Calculated properties

| Formula | Space group | Case | Functional | Remark | Defect formation energy at mid-gap [eV] |
|---|---|---|---|---|---|
| La2O2Se | P-3m1 | Cl on O's site, in the growth that favours it most | r2SCAN with HSE06 band edges | - | 0.72 |
| GaAl2As3 | Cc | Si on Ga's site, in the growth that favours it most | r2SCAN with HSE06 band edges | further charges may be stable | 0.46 |
| CsTmZnSe3 | Cmcm | Zn vacancy, in the growth that favours it most | r2SCAN+rVV10 with HSE06 band edges | further charges may be stable | -0.07 |
| monoclinic BNa3P2 | P21/c | carbon on the phosphorus site, at (0.45, 0.06, 0.73), Wyckoff 4e, for the growth condition that minimizes the defect's E_f | r2SCAN with HSE06 band edges | further charges may be stable | 1.97 |